| crystal | space group | case | method | remark | result | experiment |
|---|---|---|---|---|---|---|
| AgCu₂Sn | F-43m | external pressure of 16 GPa | r2SCAN+rVV10 | - | DOS within ~0.2 eV of E_F 0.187 states/eV per atom; Fermi velocity averaged over the Fermi surface 14.01 10⁵ m/s | - |
| Lu3ZrS4 | Pm-3m | - | PBEsol | doubtful | DOS within ~0.2 eV of E_F 0.548 states/eV per atom | - |
| Ru (elemental ruthenium) | Im-3m | - | optB88-vdW | - | DOS within ~0.2 eV of E_F 2.090 states/eV per atom; Fermi velocity averaged over the Fermi surface 3.533 10⁵ m/s | - |
| PbGeCTe | P3m1 | - | rev-vdW-DF2 | - | DOS within ~0.2 eV of E_F 0.241 states/eV per atom; Fermi velocity averaged over the Fermi surface 12.14 10⁵ m/s | - |
| MoNi₃ | Pmmn | under +2.25% shear between [010] and [001] | r2SCAN | - | DOS within ~0.2 eV of E_F 0.719 states/eV per atom | - |
| hcp Rh | P63/mmc | +1% uniaxial strain along [0001] | revPBE | - | DOS within ~0.2 eV of E_F 1.765 states/eV per atom | - |
| Zr₆NiTe₂ | P-62m | -2.4% biaxial strain parallel to (10-10), zero out-of-plane strain | LDA | - | DOS within ~0.2 eV of E_F 0.605 states/eV per atom; ΔE vs. the undeformed cell 23.65 meV/atom; ⟨σ_∥⟩ (tension positive) -8.224 GPa | - |
| Ti₄AlSiC₂ | Pm | external pressure of 20 GPa | PBEsol | - | DOS within ~0.2 eV of E_F 0.389 states/eV per atom | - |
| HfTiN₂ | Pmmn | fixed HfZrN₂ cell | vdW-DF-C09 | - | DOS within ~0.2 eV of E_F 0.349 states/eV per atom | - |
| Cu₂ZnSnO₄ | P-3m1 | -1.6% isotropic strain within the (0001) plane | PBE | doubtful: the smearing may have much effect on the result | DOS within ~0.2 eV of E_F 0.571 states/eV per atom; max. atomic spin moment m_s 0.002 μB | - |
| rock-salt titanium(III) nitride | - | - | PBEsol+SOC | - | DOS within ~0.2 eV of E_F 0.400 states/eV per atom; Fermi velocity averaged over the Fermi surface 7.358 10⁵ m/s | - |
| B2 AlCo | Pm-3m | - | optB86b-vdW | - | DOS within ~0.2 eV of E_F 0.515 states/eV per atom; Fermi velocity averaged over the Fermi surface 2.983 10⁵ m/s; VRH shear modulus G 113.3 GPa; isotropic Young's modulus in the Voigt–Reuss–Hill (VRH) scheme 282.8 GPa; C11 291.1 GPa; C12 134.6 GPa | Young's modulus 300 GPa |
| MoTiC₂ | P3m1 | fixed MoSiC₂ cell | LDA | - | DOS within ~0.2 eV of E_F 0.515 states/eV per atom | - |
| MoFe | Cmme | - | LDA | - | DOS within ~0.2 eV of E_F 0.782 states/eV per atom; electron spin polarization in an energy window around E_F -0.48 %; max. atomic spin moment m_s 2.159 μB | - |
| Ni₆GeSi | P4/mmm | +2% uniaxial strain parallel to [001] | PBE | doubtful | DOS within ~0.2 eV of E_F 0.490 states/eV per atom | - |
| Ag₂CuAl | P3m1 | +0.8% uniaxial strain parallel to [11-20] | PBEsol | - | DOS within ~0.2 eV of E_F 0.205 states/eV per atom; ΔE vs. the undeformed cell 0.388 meV/atom; axial stress under uniaxial loading (tensile positive) 0.920 GPa | - |